DFT results

## beta-Ga2O3 in C2/m, N on O's site next to interstitial Ga, charge +2, at a 3-fold site of O and a 4-fold site of Ga, C1 but nearly Cs symmetry, local vibrational mode: the only one, mainly a stretch of Ga-N
r²SCAN results
remark: its lab check passed, but had no case like this
ν_harm: 858 cm-1
harmonic vibrational frequency with the defect's ¹⁴N replaced by ¹⁵N: 837 cm-1

## Ti in P63/mmc, Mo on Ti's site
PBEsol on r2SCAN geometries results
remark: not checked against measurements
impurity formation energy of Mo with μ_Mo = E_bulk(Mo): 0.54 eV